First-principles data

| Crystal | Space group | Case | Functional | Net p spin on the atom (in its PAW sphere) [electrons] |
|---|---|---|---|---|
| monoclinic HfO2 | P21/c | Lu on Hf's site next to Sn on Hf's site, charge 0, spin 1/2, about C1 symmetry, nucleus: O with 1 Sn at 2.01 Å, 1 Hf at 2.10 Å, 1 O at 2.24 Å and 1 Lu at 2.39 Å, 2.24 Å from the atom with the most spin | DFT-HSE06 | 0.324 |